LAK gives a (010)-cut slab of SnO2 (~12 Å thick) an electron affinity of 6.20 eV.
DFT (LDA) predicts that a neutral Te-on-Sb antisite in hexagonal Ge2Sb2Te5 (space group P-3m1) (36-atom cell, from the pure elements) (remark: doubtful: it includes the strain energy of another functional's geometry) has a formation energy of 0.88 eV.
DFT-PBE predicts that a substitutional silicon atom (Si_C) in a sheet of C (+3.2% in-plane biaxial strain, 1 in 32 substituted) (remark: doubtful: it includes the strain energy of another functional's geometry) has a substitution energy of 2.83 eV.
DFT-PBEsol gives a neutral vacancy on the zinc sublattice (V_Zn) (site 1 of 5) in trigonal CdZn5S6 (space group P3m1) (36-atom supercell, elemental reference states) a formation energy of 4.15 eV.